DFT results

Within TPSS, calcium niobium nitride (Ca<sub>2</sub>NbN<sub>3</sub>) (C2/c, no. 15) (remark: doubtful: it includes the strain energy of another functional's geometry) is found to have an enthalpy of formation of -1.2 eV per atom.

intermetallic Mg<sub>3</sub>RhGa<sub>2</sub>(001) (Immm, no. 71) (7.7 Å thick layer) was studied in HSE06 (remark: doubtful: it includes the strain energy of another functional's geometry), where its surface energy equals 0.8 J m-2.

hafnium telluride (Hf<sub>5</sub>Te<sub>4</sub>) (I4/m, no. 87) was studied in r²SCAN, where its enthalpy of formation equals -0.7 eV per atom.

The (100) surface of LaAu2Ag2 (I4/mmm) (4.0 Å film) was studied in HSE06, where its workfunction equals 4.0 eV.

intermetallic LiCa<sub>4</sub>Sc<sub>3</sub> (Cmmm, no. 65) was studied in r²SCAN, where its enthalpy of formation equals 0.3 eV per atom.

The (010) surface of CrMnSb2O8 (Cmmm) (9.9 Å film) was studied in r²SCAN (remark: not the ground state), where its average nearest-neighbor distance equals 1.956 Å, its film thickness (nucleus to nucleus) equals 9.383 Å and its minimum distance between any two atoms equals 1.929 Å.

Within PBEsol, intermetallic Y<sub>3</sub>Cu<sub>2</sub>Al (P4/mmm, no. 123) is found to have a density of states N(E) averaged over approximately E<sub>F</sub> ± 0.2 eV of 0.609 states/eV per atom, a VRH shear modulus G of 35.75 GPa, a Young's modulus E in the Hill approximation of 92.32 GPa, an elastic stiffness coefficient c<sub>11</sub> of 107.6 GPa, an elastic stiffness coefficient c<sub>12</sub> of 54.95 GPa and an elastic stiffness coefficient c<sub>13</sub> of 57.62 GPa.

Within PBEsol, the (10-11) surface of Au4Zn (R-3m) (10.0 Å film) is found to have a workfunction of 4.9 eV.